DFT results

[SCAN+rVV10] Ca₅SbP₂ (Fmmm, No. 69), C_{P}, 1 of 8 replaced (remark: doubtful: it includes the strain energy of another functional's geometry): energy of substitution = 4.27 eV
[rMS-RPBEl] Cd₂MnHgTe₄ (Pmm2, No. 25), Fe_{Mn}, 1 of 4 replaced (remark: doubtful: it includes the strain energy of another functional's geometry): energy of substitution = 1.12 eV
[r2SCAN] NiAlGe (F4̄3m, No. 216), Pd_{Ni}, 1 of 8 replaced: energy of substitution = -0.06 eV
[PBEsol] Tl2ReCl6 (Fm-3m), Zn substituting for Tl, 1 in 8 (remark: not the ground state; doubtful: the cell's symmetry or starting geometry may have kept it from a lower structure): energy of substitution = 2.34 eV
[LDA] Ta₅V₅Ge₆ (Amm2, No. 38), Sn_{Ge} (site 2 of 4), 1 of 12 replaced (remark: doubtful: it includes the strain energy of another functional's geometry): energy of substitution = 1.60 eV
[N12] YAu₈Al₂ (C2/m, No. 12), La_{Y}, 1 of 4 replaced (remark: doubtful: it includes the strain energy of another functional's geometry): energy of substitution = 0.08 eV
[PBEsol] rock-salt TiC (Fm-3m), Re substituting for Ti, 1 in 16 (remark: doubtful): energy of substitution = 1.93 eV
[PBEsol] CaAg₂Sn (Pmmn, No. 59), Sr_{Ca}, 1 of 8 replaced: energy of substitution = 0.19 eV
[BLYP] Cu3Au-type CrPt₃, In_{Cr}, 1 of 8 replaced (remark: doubtful: it includes the strain energy of another functional's geometry): energy of substitution = 0.14 eV
[PET-OMAD-S (machine-learned potential)] La₂Pd₄GaAs₃ (C222, No. 21), In_{Pd} (site 3 of 3), 1 of 12 replaced: energy of substitution = 1.55 eV
[r2SCAN+D3(BJ)] TiPdSi (Pnma), Pt substituting for Pd, 1 in 8: energy of substitution = -0.62 eV
[optB88-vdW] beta-Nb₂C, Rh_{Nb}, 1 of 18 replaced (remark: doubtful: it includes the strain energy of another functional's geometry): energy of substitution = 0.98 eV